When tetragonal HfNi6As (space group P4/mmm, #123) is calculated with PBEsol+DMFT, the largest long-lived d-shell local moment in the paramagnetic state is 0.069 μ_B, the largest instantaneous d-electron local moment is 1.014 μ_B and the quasiparticle mass renormalisation is 1.374.

We ran PBEsol+DMFT on orthorhombic MnPt4CoNi3 (space group Imm2, #44) (biaxial ε∥ = +3%, (001) plane) and found that its largest long-lived d-shell local moment in the paramagnetic state is 3.696 μ_B and its largest instantaneous d-electron local moment is 3.843 μ_B.

We ran PBEsol+DMFT on monoclinic Ir5Fe (space group Pm, #6) (pressure: 4 GPa) and found that its largest long-lived d-shell local moment in the paramagnetic state is 1.437 μ_B, its largest instantaneous d-electron local moment is 2.267 μ_B and its quasiparticle mass renormalisation is 1.701.

When tetragonal Sc2Rh4Zn2B (space group I4/mmm, #139) is calculated with PBEsol+DMFT, the largest long-lived d-shell local moment in the paramagnetic state is 0.031 μ_B, the largest instantaneous d-electron local moment is 1.159 μ_B and the quasiparticle mass renormalisation is 1.048.